First-principles data

crystal  system  method  remark  reaction threshold energy from thermochemistry at 0 K [eV]
gas-phase EI fragmentation pathway AlHI₂ + e⁻ → AlHI + I⁺ + 2e⁻  -  PBE0-D3(BJ)//ωB97X-D3(BJ)  not checked against measurements  13.78
the gas-phase dissociative electron attachment e⁻ + V(O)H2 → VH2⁻ + O  -  ωB97M-V//ωB97X-D3(BJ)  not checked against measurements; unsure, as CCSD(T) disagrees  5.28
electron-attachment-induced PF₃ loss from gas-phase Co(PF₃)₃ giving Co(PF₃)₂⁻  -  r2SCAN-D4//ωB97X-D3(BJ)  not checked against measurements; the double hybrid and the other functionals disagree; a ground state's spin is unsure  0.12
dissociation of an isolated BH(OH) molecule into B(OH) and H⁻ upon capture of a free electron  -  r2SCAN-D4//ωB97X-D3(BJ)  not checked against measurements  1.95
gas-phase ion-pair formation e⁻ + ZnCl(dmae) → ZnCl⁻ + dmae⁺ (rearranged) + e⁻  dmae: 2-dimethylaminoethoxo  r2SCAN-D4//ωB97X-D3(BJ)  not checked against measurements  7.08
the gas-phase dissociative ionization e⁻ + Nb(OMe)3 → Nb(OMe)2⁺ + OCH3 + 2 e⁻  -  r2SCAN-D4//ωB97X-D3(BJ)  not checked against measurements  10.73
gas-phase dissociative ionization e⁻ + GaMe(Me-amd) → Ga(Me-amd) + CH3⁺ + 2 e⁻  Me-amd: N,N'-dimethylacetamidinato  ωB97M-V//ωB97X-D3(BJ)  not checked against measurements  10.98
gas-phase dissociative electron attachment e⁻ + OtBu → tBu⁻ + O  parent molecule: tert-butoxyl radical  r2SCAN-D4//ωB97X-D3(BJ)  not checked against measurements  4.13
gas-phase EI fragmentation pathway CoH₂F + e⁻ → CoH₂ + F⁺ + 2e⁻  -  ωB97M-V//ωB97X-D3(BJ)  not checked against measurements; a ground state's spin is unsure; a species has a lower, rearranged form  20.69
gas-phase EI fragmentation pathway IrHF₃ + e⁻ → IrF₃ + H⁺ + 2e⁻  -  ωB97M-V//ωB97X-D3(BJ)  not checked against measurements  15.91
electron-attachment-induced fragmentation of vapor-phase MoCl(CO) into Mo(CO)⁻ and neutral Cl  -  ωB97M-V//ωB97X-D3(BJ)  not checked against measurements; a ground state's spin is unsure; spin-contaminated  4.03
electron-attachment-induced PH₃ loss from gas-phase Mo(CO)₅(PH₃) giving Mo(CO)₅⁻  -  ωB97M-V//ωB97X-D3(BJ)  not checked against measurements  -0.40